Simulation summary

Calculations on a defect complex of an O vacancy and 2 N substituted for 2 adjoining O in the vicinity of the a-SiO₂–a-InGaZnO₄ interface (structural model 2) (depth in a-InGaZnO₄ = 1.3 Å, relative to interface 2) with r2SCAN (remark: one site in one model; shallow levels aren't counted; a nearby site is lower; a lower state of another sort isn't counted; the defect moves or rebonds away from this site; includes a wider rearrangement of the stack) yield a stable charge with the Fermi level at the VBM of amorphous InGaZnO4 of 4 e and a stable charge with the Fermi level at the CBM of amorphous InGaZnO4 of 0.00 e.